Computed values

1. amorphous Sb25Ge11Se64: r2SCAN (remark: a learned potential made the glass) total dielectric constant (electronic + ionic) 17.4
2. amorphous silicon-carbon-oxygen-hydrogen (17 at.% Si, 28 at.% C, 10 at.% O and 45 at.% H, density 2.309 g/cm³): r2SCAN (remark: a learned potential made the glass) total dielectric constant (electronic + ionic) 5.97
3. amorphous Si50Al36Ca14 oxynitride with 30% N: r2SCAN (remark: a learned potential made the glass) total dielectric constant (electronic + ionic) 8.27
4. amorphous IGTO (Ga:Sn:In = 60:31:9): r2SCAN (remark: a learned potential made the glass) total dielectric constant (electronic + ionic) 12.3
5. amorphous (Ge0.44Hf0.25Zr0.2Si0.11)O2: r2SCAN (remark: a learned potential made the glass) total dielectric constant (electronic + ionic) 11.3
6. amorphous Zn55Si30Ga15 oxide: r2SCAN (remark: a learned potential made the glass) total dielectric constant (electronic + ionic) 9.03
7. amorphous Si0.345C0.397N0.259:H (42 at.% H, density 2.481 g/cm³): r2SCAN (remark: a learned potential made the glass) total dielectric constant (electronic + ionic) 6.39
8. amorphous Si-B-O (cation ratio Si:B = 65:35): r2SCAN (remark: a learned potential made the glass) total dielectric constant (electronic + ionic) 3.55
9. amorphous Sb25Ag7Ge7Se61: r2SCAN (remark: a learned potential made the glass) total dielectric constant (electronic + ionic) 22.4
10. amorphous Al20.1Si20.1O38.9N20.9: r2SCAN (remark: a learned potential made the glass) total dielectric constant (electronic + ionic) 7.68
11. amorphous Si-B-O (cation ratio Si:B = 75:25): r2SCAN (remark: a learned potential made the glass) total dielectric constant (electronic + ionic) 3.63
12. amorphous arsenic-selenium-sulfur (5 at.% As, 75 at.% Se and 20 at.% S): r2SCAN (remark: a learned potential made the glass) total dielectric constant (electronic + ionic) 7.87
13. amorphous Hf27.5Lu12.9O29.8N29.8: r2SCAN (remark: a learned potential made the glass) total dielectric constant (electronic + ionic) 20.0
14. amorphous B58Si18Y18Zn6 oxide: r2SCAN (remark: a learned potential made the glass) total dielectric constant (electronic + ionic) 6.74
15. amorphous Si-La-B-Y-O (cation ratio Si:La:B:Y = 62:17:16:5): r2SCAN (remark: a learned potential made the glass) total dielectric constant (electronic + ionic) 7.75
16. amorphous Si-B-P-O (cation ratio Si:B:P = 51:37:12): r2SCAN (remark: a learned potential made the glass) total dielectric constant (electronic + ionic) 3.90